First-principles data

| Formula | System | Functional | Remark | Result |
|---|---|---|---|---|
| amorphous indium-gallium oxide (3:1 In:Ga) | In atom (with a share of the trapped electrons; neighbours O at 2.19, 2.20, 2.27, 2.42 and 2.44 Å; nearest metal In at 2.97 Å; 2.66 Å from the defect) at interstitial H (charge -1; as a hydroxyl; nearest metals In at 2.5 Å, In at 2.7 Å, In at 2.7 Å, In at 2.7 Å and In at 2.8 Å) | r²SCAN | not checked against measurements; a learned potential made the glass; it may ionize in a larger cell; metals trap two of the electrons, and in HSE06 such forms are almost never as stable as charge +1; without the cell's charged background, about 0.2 eV higher per unit of positive charge; with the core hole its sign may differ | initial-state ΔBE(In 1s) vs. the In mean in the defect-free film 0.24 eV; initial-state indium 1s core-electron binding energy minus that of the same atom without the defect -0.01 eV |
| dangling bond on a silicon atom with two nitrogen and one oxygen nearest neighbors, in the vicinity of the Si$_2$N$_2$O/Si(001) interface | 3.4 Å into the amorphous Si2N2O from interface 2, total charge 0, reaction: Si• + H2 → Si-H + H | RPBE | one path at one site in one model; the released atom ends up bonded, not free; not checked against measurements | initial-state energy relative to the isolated neutral dangling bond and gas-phase H$_2$ 0.71 eV; ΔE$_{TS}$ vs. DB⁰ + H$_2$(g) 1.62 eV; reaction energy for infinitely separated reactants and products 1.19 eV |
| isolated system of one neutral zirconium atom and one neutral lead atom | lowest electronic state found, classical scattering by the repulsive part of the potential, by centre-of-mass energy | scalar-relativistic Hartree-Fock | not checked against measurements | cross section for momentum transfer at an energy of 100 eV 5.89 Å²; cross section for momentum transfer at an energy of 300 eV 3.68 Å²; cross section for momentum transfer at an energy of 1000 eV 2.08 Å²; cross section for momentum transfer at an energy of 3000 eV 1.15 Å² |
| amorphous gallium-zinc oxide (5:1 Ga:Zn) | O atom (bonded to 2 Ga and 1 Zn; 3.20 Å from the defect) at interstitial H (charge +1; as a hydroxyl; nearest metals Ga at 2.3 Å, Ga at 2.4 Å, Zn at 2.4 Å, Ga at 2.7 Å and Ga at 2.8 Å) | r²SCAN | not checked against measurements; a learned potential made the glass; without the cell's charged background, about 0.2 eV higher per unit of positive charge; with the core hole its sign may differ | initial-state ΔBE(O 1s) vs. the O mean in the defect-free film -0.01 eV; initial-state oxygen 1s core-electron binding energy minus that of the same atom without the defect 0.05 eV |
| Ce-doped o-HfO$_2$ (Pca2₁) at 6.25% of the cation sites, with the dopants layered in successive adjacent cation planes perpendicular to b | stress-free, Hf30Ce2O64 cell | HSE06 | not checked against measurements | calculated band gap (counting any defect levels) 4.1 eV |
| gas-phase dissociative ionization e⁻ + InH2(NHtBu) → InH(NHtBu)⁺ + H + 2 e⁻ | - | CCSD(T)//ωB97X-D3(BJ) | not checked against measurements | thermochemical onset at 0 K 9.28 eV |
| SiI$_2$CH$_3$* → SiICH$_3$* + I* on the Si-terminated (10-11) surface of hexagonal MoSi$_2$ | - | rev-vdW-DF2 | the surface itself rearranges | Si-I bond length in the transition state (breaking bond) 3.06 Å; magnitude of the imaginary frequency at the transition state in the rigid-slab approximation 120 cm⁻¹; total net Bader charge of the adsorbed species in the TS geometry -0.31 e; ΔE$_{ZPE}$‡ for the forward reaction -0.02 eV |
| W at an Ti site in a-Ti$_{47}$N$_{33}$O$_{20}$ | mean over sites | r²SCAN | not checked against measurements; a learned potential made the glass | substitutional defect formation energy (bulk W and bulk Ti reservoirs) 3.05 eV |